First-principles data

Q: What does RPBE give for a single antimony adatom on the clean (001) face of tetragonal W2N isostructural with β-Mo2N (remark: the same calculation in r2SCAN+rVV10 missed its lab check on barriers; the surface is metastable, as it has a lower form)?
A: The minimum activation energy for surface diffusion by hopping is 1.672 eV.

Task: estimate the RPBE result for a Pd adatom on Nb(110) (remark: the same calculation in r2SCAN+rVV10 missed its lab check on barriers).
Answer: minimum activation energy for surface diffusion by hopping 0.412 eV

Q: What does DFT-PBEsol give for isolated Ni(ads) on biaxially strained Ti(0001) (ε = −1.5%, compressive) (remark: not checked against measurements; the program warned about an electronic state)?
A: The minimum activation energy for surface diffusion by hopping is 0.192 eV.

Task: estimate the r2SCAN+rVV10 result for a F adatom on V(110) (remark: this method missed its lab check on barriers; the slab's magnetism may be an artefact).
Answer: minimum activation energy for surface diffusion by hopping 0.274 eV

Task: estimate the RPBE result for a Fe adatom on W(100) (remark: the same calculation in r2SCAN+rVV10 missed its lab check on barriers).
Answer: minimum activation energy for surface diffusion by hopping 1.082 eV, hopping barrier in the direction with the second-lowest diffusion barrier 1.082 eV and E_a for exchange with a surface atom 1.682 eV

Task: estimate the HSE06//r2SCAN+rVV10 result for Re_1 on clean MgO(100) (remark: the same calculation in r2SCAN+rVV10 missed its lab check on barriers; assumes that the spin changes freely along the path).
Answer: minimum activation energy for surface diffusion by hopping 0.324 eV

Task: estimate the r2SCAN+rVV10 result for an O adatom on Rh(110) (remark: this method missed its lab check on barriers; the slab's magnetism may be an artefact).
Answer: minimum activation energy for surface diffusion by hopping 0.554 eV and hopping barrier in the direction with the second-lowest diffusion barrier 0.653 eV

Task: estimate the DFT-PBEsol result for one Mo atom adsorbed on two Ti monolayers grown pseudomorphically on Ta(110) (remark: not checked against measurements; the program warned about an electronic state; the added element's arrangement is assumed).
Answer: minimum activation energy for surface diffusion by hopping 0.486 eV

Q: What does r2SCAN+rVV10 give for a single vanadium adatom on a bare RuAl(110) surface (remark: this method missed its lab check on barriers; the program warned about an electronic state; functionals disagree on its spin; the slab's magnetism may be an artefact)?
A: The minimum activation energy for surface diffusion by hopping is 0.997 eV and the hopping barrier in the direction with the second-lowest diffusion barrier is 0.997 eV.

Q: What does RPBE give for a S adatom on Pd(100) (remark: the same calculation in r2SCAN+rVV10 missed its lab check on barriers; the program warned about an electronic state; the slab's magnetism may be an artefact)?
A: The minimum activation energy for surface diffusion by hopping is 1.152 eV.

Q: What does DFT-PBEsol give for a single Co adatom on the Mo(110) surface whose outermost layer is one-quarter Ga (remark: not checked against measurements; the added element's arrangement is assumed)?
A: The minimum activation energy for surface diffusion by hopping is 0.812 eV and the E_a for exchange with a surface atom is 0.650 eV.

Task: estimate the RPBE result for one Cr adatom on a bare (010)-oriented NiSi surface (Pnma cell with its shortest axis along b) (remark: the same calculation in r2SCAN+rVV10 missed its lab check on barriers; the adatom is metastable, as it's lower once it enters or rearranges the surface; the thin slab distorts; the surface is metastable, as it has a lower form).
Answer: minimum activation energy for surface diffusion by hopping 0.842 eV and hopping barrier in the direction with the second-lowest diffusion barrier 1.415 eV

Q: What does DFT-PBEsol give for a single Zn adatom on 1L-WS2 (remark: the same calculation in r2SCAN+rVV10 missed its lab check on barriers)?
A: The minimum activation energy for surface diffusion by hopping is 0.026 eV.

Q: What does rev-vdW-DF2 give for single-atom Zr on monolayer h-BN (remark: the same calculation in r2SCAN+rVV10 missed its lab check on barriers; a closer site of lower spin may have been missed)?
A: The minimum activation energy for surface diffusion by hopping is 0.245 eV.

Q: What does RPBE give for an adsorbed Co monomer on Ni(111) stretched biaxially by 1.5% (remark: not checked against measurements)?
A: The minimum activation energy for surface diffusion by hopping is 0.101 eV.

Q: What does DFT-PBEsol give for a single Na adatom on bare anatase TiO2(101) (remark: the same calculation in r2SCAN+rVV10 missed its lab check on barriers)?
A: The minimum activation energy for surface diffusion by hopping is 0.578 eV and the hopping barrier in the direction with the second-lowest diffusion barrier is 0.972 eV.

Q: What does r2SCAN+rVV10 give for a single W adatom on Ru(0001) with Mo in a quarter of its top layer (remark: not checked against measurements; the added element's arrangement is assumed)?
A: The minimum activation energy for surface diffusion by hopping is 1.147 eV.

Q: What does RPBE give for an adsorbed Mo monomer on Pt(111) stretched biaxially by 3% (remark: not checked against measurements)?
A: The minimum activation energy for surface diffusion by hopping is 0.590 eV.

Task: estimate the r2SCAN+rVV10 result for a single Co adatom on the Al(111) surface whose outermost layer is one-quarter Bi (remark: not checked against measurements; the search for paths was incomplete; a lower route may have been missed; the adatom is metastable, as it's lower once it enters or rearranges the surface; the adatom is partly embedded, or the surface buckles under it; the added element's arrangement is assumed).
Answer: minimum activation energy for surface diffusion by hopping 0.498 eV and E_a for exchange with a surface atom 0.157 eV

Task: estimate the DFT-PBEsol result for an adsorbed Pt monomer on Cu(110) stretched biaxially by 3% (remark: not checked against measurements; the adatom is metastable, as it's lower once it enters or rearranges the surface).
Answer: minimum activation energy for surface diffusion by hopping 0.490 eV, hopping barrier in the direction with the second-lowest diffusion barrier 1.889 eV and E_a for exchange with a surface atom 0.388 eV

Q: What does r2SCAN+rVV10 give for a single Si adatom on Ir(100) (remark: this method missed its lab check on barriers)?
A: The minimum activation energy for surface diffusion by hopping is 1.326 eV and the E_a for exchange with a surface atom is 1.238 eV.

Task: estimate the RPBE result for a Ni adatom on Au(100) (remark: the same calculation in r2SCAN+rVV10 missed its lab check on barriers).
Answer: minimum activation energy for surface diffusion by hopping 0.940 eV and E_a for exchange with a surface atom 0.121 eV

Task: estimate the rev-vdW-DF2 result for a single Pt adatom on θ-TaN(0001), with a full layer of NH in the places of the next N (remark: the same calculation in r2SCAN+rVV10 missed its lab check on barriers; an idealized termination).
Answer: minimum activation energy for surface diffusion by hopping 0.219 eV

Q: What does HSE06//r2SCAN+rVV10 give for Sn₁ on H-passivated diamond(111) (one H per top C atom) (remark: the same calculation in r2SCAN+rVV10 missed its lab check on barriers)?
A: The minimum activation energy for surface diffusion by hopping is 0.024 eV.

Q: What does r2SCAN+rVV10 give for Ti_1 on clean NiAl(110) (remark: this method missed its lab check on barriers)?
A: The minimum activation energy for surface diffusion by hopping is 0.386 eV and the hopping barrier in the direction with the second-lowest diffusion barrier is 0.656 eV.

Q: What does r2SCAN+rVV10 give for a single O adatom on bare GaAs(110) (remark: this method missed its lab check on barriers; the saddle lies beneath the surface)?
A: The minimum activation energy for surface diffusion by hopping is 1.876 eV and the hopping barrier in the direction with the second-lowest diffusion barrier is 2.018 eV.

Q: What does rev-vdW-DF2 give for atomic C on a single PtSe2 sheet (1T polytype, isolated adatom) (remark: the same calculation in r2SCAN+rVV10 missed its lab check on barriers; the adatom is metastable, as it's lower once it enters or rearranges the surface; it may sink or react before it hops)?
A: The minimum activation energy for surface diffusion by hopping is 1.670 eV.

Task: estimate the rev-vdW-DF2 result for a W monomer on the bare TiN(111) surface with Ti termination (remark: the same calculation in r2SCAN+rVV10 missed its lab check on barriers; the program warned about an electronic state).
Answer: minimum activation energy for surface diffusion by hopping 0.233 eV

Q: What does rev-vdW-DF2 give for In_1 on clean GaN(10-10) (remark: the same calculation in r2SCAN+rVV10 missed its lab check on barriers)?
A: The minimum activation energy for surface diffusion by hopping is 0.180 eV and the hopping barrier in the direction with the second-lowest diffusion barrier is 0.826 eV.

Q: What does r2SCAN+rVV10 in VASP give for atomic Ga on a single HfS2 sheet (1T polytype, isolated adatom) (remark: this method missed its lab check on barriers; may depend on the cell and k-mesh)?
A: The minimum activation energy for surface diffusion by hopping is 0.124 eV.

Q: What does r2SCAN+rVV10 give for atomic Sb on a single ZrS2 sheet (1T polytype, isolated adatom) (remark: this method missed its lab check on barriers; may depend on the cell and k-mesh)?
A: The minimum activation energy for surface diffusion by hopping is 0.276 eV.

Q: What does DFT-PBEsol give for a single Al adatom on Ag(111) under 3% of biaxial tension (remark: not checked against measurements)?
A: The minimum activation energy for surface diffusion by hopping is 0.040 eV and the E_a for exchange with a surface atom is 0.540 eV.